## clean TiN(100), surface Ti atom (bonded to 5 N, and to Cl of the adsorbate; level with the adsorbate-free surface's top heavy atom; one of 2 alike) beside intact adsorbed MoO2Cl2, surface coverage 0.86 nm⁻²
r2SCAN on r2SCAN+rVV10 geometries results
atoms-in-molecules (AIM) charge on Ti in the ground state: 1.86 e
final-state partial charge on Ti from Bader analysis, including the charge of the core hole: 1.48 e